Task: estimate the r2SCAN result for TiNbAlC (P$\bar{3}$m1) (uniaxial strain ∥ [0001]: -4.5%, transverse dimensions constant).
Answer: mean distance to the nearest neighbour 2.286 Å, shortest distance from C to its first shell of neighbours 2.088 Å and longest distance from C to its first shell of neighbours 2.179 Å

Q: What does PBEsol give for lead zirconate (PbZrO$_{3}$) (P4mm) ((001) biaxial strain, ε$_{∥}$ = +1.5%, ε$_{⊥}$ = 0)?
A: The mean distance to the nearest neighbour is 2.146 Å, the shortest distance from Zr to its first shell of neighbours is 1.975 Å and the longest distance from Zr to its first shell of neighbours is 2.276 Å.